DFT results

Within optB88-vdW, α-boron (R-3m, rhombohedral) (+1.6% biaxial strain in the (11-20) plane) is found to have an electron band mass of 0.67 mₑ. In experiments on unstrained B (β-rhombohedral, R-3m), the electron mass is 4.5 m_e.